| compound | space group | theory | density of electronic states g(E) within roughly 0.2 eV on either side of the Fermi level [states/eV per atom] |
|---|---|---|---|
| intermetallic W₆PtPd | P4/mmm | PBE | 0.776 |